Computed values

[r2SCAN+rVV10] tetragonal Rh3MnTi4 in P4/mmm, #123, (110) face, 10.5 Å film: density of states within about 0.2 eV of the Fermi energy = 0.786 states/eV per atom